First-principles data

Within r2SCAN-D4/SMD//B3LYP-D4, hydrolytic Si–O scission aided by H2SO4(aq) in the Si(OSiH3)2(CH3)-OSiH3 cluster representing a low-k SiCOH dielectric (3 further explicit waters, etchant at 1 mol/L, its parts already together, associative path) (remark: this method missed its lab check; the change with temperature is unreliable) is found to have a log10 of the Eyring rate per bond in s⁻¹ (80 °C, 1 mol/L of preassociated etchant) of -1.8 and a log10 of the Eyring rate per bond in s⁻¹ (160 °C, 1 mol/L of preassociated etchant) of -0.9.
A substitutional Sn impurity at the As site (Sn_As) in monoclinic arsenic triselenide (P21/c) (on the 4e site with 3 Se neighbours at a mean 2.42 Å) was studied in r2SCAN+rVV10 with HSE06 band edges (remark: this method missed its lab check), where its highest stable charge equals 1 e and its lowest stable charge equals -1 e.
A neutral N vacancy in NbN (P-6m2) was studied in DFT-r2SCAN (remark: not checked against measurements), where its formation energy (against N2) equals 4.62 eV.
The etch step (*Si)2SiCl2 + Cl2(g) → (*Si)SiCl3 + *SiCl (Cl2 breaking the Si-Si back bond; once the site has reacted with 1 HCl) on (111) surface of silicon with one H atop every top-layer Si atom (1.15 nm² cell) was studied in r2SCAN+rVV10, where its zero-point correction to the adsorption energy before reaction equals 0.02 eV.
Within DFT-r2SCAN, a Ga atom (bonded to 4 O; 3.34 Å from the defect) at interstitial H (charge -1; as a hydroxyl; nearest metals In at 2.6 Å, In at 2.7 Å, Ga at 2.8 Å, In at 2.8 Å and In at 3.0 Å) in amorphous In-Ga oxide (In:Ga = 1:1) (remark: such values missed their lab check; a learned potential made the glass; the structure isn't a minimum in HSE06; metals trap two of the electrons, and in HSE06 such forms are almost never as stable as charge +1; includes a lasting rearrangement of the glass; the sign means little, as η is near 1) is found to have a quadrupole coupling C_Q of ⁷¹Ga of -15.5 MHz and a field-gradient asymmetry η of 0.93.
Within B2GP-PLYP-D3(BJ)//ωB97X-D3(BJ), gaseous SiMe3(OMe) (name: methoxytrimethylsilane) (remark: not checked against measurements) is found to have a vertical ionization energy of 9.97 eV and an adiabatic ionization energy of 9.17 eV.
Within r2SCAN+rVV10//rev-vdW-DF2, Al(CH3CH(CH2)CH3)2* on Al-terminated RuAl(100) (remark: the same calculation in rev-vdW-DF2 missed its lab check) is found to have a formation energy (against Al(s), CH4(g) and H2(g)) of 4.99 eV.
the reaction Co(iPr-amd)2* → Co(CH3CH(CH3)NC(CH2)NCH(CH3)CH3)(iPr-amd)* + H* on Si-terminated CoSi2(111) (iPr-amd: N,N'-diisopropylacetamidinate) was studied in RPBE//rev-vdW-DF2 (remark: this method puts whole depositions too far uphill; may be bound too weakly, as this method favours another spin), where its reaction energy (each species adsorbed separately) equals -0.44 eV.